Compound, Symmetry, Case, Theory, Remark, Formation enthalpy [eV]
CdZnSnGeO6, "R3, no. 146", "neutral native tin interstitial (Sn_i), supercell size: 40 atoms, reference: pure elements", PET-OMat-S (machine-learned potential), -, 2.82
LaAuAl3, "I4mm, no. 107", "neutral lanthanum vacancy (VLa), supercell size: 25 atoms, reference: pure elements", PET-OMat-S (machine-learned potential), -, 3.83
K2TaNbO6, "P4/mmm, no. 123", "neutral lithium interstitial (Li_i), supercell size: 30 atoms, reference: pure elements", SevenNet-0 (machine-learned potential), -, -0.21
BaTi2As2O, P4/mmm, "neutral As-on-Ti antisite, 24-atom cell, from the pure elements", PBE, doubtful: it includes the strain energy of another functional's geometry, 4.25
Cd4Hg2SSe5, Cm, "neutral Cd vacancy (site 1 of 4), 36-atom cell, from the pure elements", r2SCAN, -, 3.47
W2MoSi6, "C222, no. 21", "neutral tungsten vacancy (VW), supercell size: 36 atoms, reference: pure elements", PBEsol, -, 2.43
Na2MgSiO4, "Pc, no. 7", "neutral oxygen vacancy (VO) (site 2 of 4), supercell size: 32 atoms, reference: pure elements", MACE-MPA-0 (machine-learned potential), -, 6.24
ScGaAl6N8, "C2/m, no. 12", "neutral nitrogen vacancy (VN) (next to 4 Al, 1 Ga and 1 Sc), supercell size: 48 atoms, reference: pure elements", PBEsol, -, 4.77
ScInGa2O6, "P3m1, no. 156", "neutral oxygen vacancy (VO) (next to 4 Ga), supercell size: 30 atoms, reference: pure elements", PBE, doubtful: it includes the strain energy of another functional's geometry, 4.43
Co3NiSi8, "Pmmm, no. 47", "neutral cobalt vacancy (VCo) (site 2 of 2), supercell size: 24 atoms, reference: pure elements", PBE, -, 2.52
IrCo2, "Immm, no. 71", "neutral cobalt vacancy (VCo), +4.5% biaxial (010) strain, 24-atom supercell, Co-rich conditions", PBE, -, 1.60
BaAgAs, "P6_3/mmc, no. 194", "neutral arsenic vacancy (VAs), supercell size: 24 atoms, reference: pure elements", PBEsol, -, 3.06
HfZrGeTiO8, "I-4, no. 82", "neutral zirconium-on-germanium antisite defect (ZrGe), supercell size: 60 atoms, reference: pure elements", PBE, doubtful: it includes the strain energy of another functional's geometry, -4.44
wurtzite cadmium oxide, "P6_3mc, no. 186", "neutral xenon interstitial (Xe_i), oxygen-rich, 36 atoms/cell", r2SCAN, -, 4.26
Zr8C3N5, "P1, no. 1", "neutral carbon-on-nitrogen antisite defect (CN) (site 5 of 5), supercell size: 32 atoms, reference: pure elements", PET-OMat-S (machine-learned potential), -, 1.82
SnGeSiN4, Cm, "neutral Ge-on-Sn antisite, 28-atom cell, from the pure elements", vdW-DF, doubtful: it includes the strain energy of another functional's geometry, -1.35
SrAl2B2O7, "R32, no. 155", "neutral boron vacancy (VB), supercell size: 36 atoms, reference: pure elements", revTPSS, doubtful: it includes the strain energy of another functional's geometry, 10.70
GaAl6, "C2/m, no. 12", "neutral gallium-on-aluminum antisite defect (GaAl) (next to 10 Al and 2 Ga), aluminum-rich, 35 atoms/cell", MACE-MPA-0 (machine-learned potential), -, 0.00
TaMoTe4, "P-6m2, no. 187", "neutral tantalum-on-molybdenum antisite defect (TaMo), supercell size: 24 atoms, reference: pure elements", PET-OMat-S (machine-learned potential), doubtful: it includes the strain energy of another functional's geometry, -0.30
BaZrO3, Cmmm, "neutral Ba vacancy, under +0.8% of biaxial strain in the (110) plane, 30-atom cell, from the pure elements", MACE-MPA-0 (machine-learned potential), -, 7.83
TaWN2, P3m1, "neutral N vacancy (next to 4 W), under +0.8% of biaxial strain in the (0001) plane, 32-atom cell, from the pure elements", PET-MAD-S 1.6 (machine-learned potential), -, 1.23
In3P2As, "P3m1, no. 156", "neutral indium vacancy (VIn) (site 6 of 6), supercell size: 36 atoms, reference: pure elements", LDA, doubtful, 3.79
Hf2CN, P4/mmm, "neutral Hf vacancy (next to 4 C and 2 N), 32-atom cell, from the pure elements", r2SCAN, doubtful: it includes the strain energy of another functional's geometry, 5.84
In2AlSbAs2, P3m1, "neutral Al-on-Sb antisite, 24-atom cell, from the pure elements", PBEsol, doubtful, 1.05
GaAlP2, "P3m1, no. 156", "neutral hydrogen interstitial (H_i), supercell size: 36 atoms, reference: pure elements", PBE+D3(BJ), doubtful: it includes the strain energy of another functional's geometry, 2.01
2H-silver, -, "neutral boron interstitial (B_i), biaxially strained by -0.75% in the (0001) plane, supercell of 36 atoms, pure-element chemical potentials", r2SCAN, doubtful: it includes the strain energy of another functional's geometry, 2.20
SiO2, P-1, "neutral O vacancy (site 2 of 3), 36-atom cell, O-rich", SevenNet-l3i5 (machine-learned potential), -, 5.52
Si5C3, "P-43m, no. 215", "neutral silicon-on-carbon antisite defect (SiC), silicon-rich, 32 atoms/cell", rSCAN, doubtful: it includes the strain energy of another functional's geometry, 1.29
GeSi2N4, "P2_1/m, no. 11", "neutral nitrogen vacancy (VN) (site 2 of 4), supercell size: 28 atoms, reference: pure elements", PET-OMat-S (machine-learned potential), -, 3.15
AlBAs2, "I2_12_12_1, no. 24", "neutral boron-on-arsenic antisite defect (BAs) (site 1 of 3), supercell size: 32 atoms, reference: pure elements", SevenNet-l3i5 (machine-learned potential), -, 1.31
Na7Al3O8, P-1, "neutral Li interstitial, 36-atom cell, from the pure elements", r2SCAN, -, 1.35
InGaAl2O6, "R3, no. 146", "neutral oxygen vacancy (VO) (3-fold site), supercell size: 40 atoms, reference: pure elements", r2SCAN, doubtful: it includes the strain energy of another functional's geometry, 5.65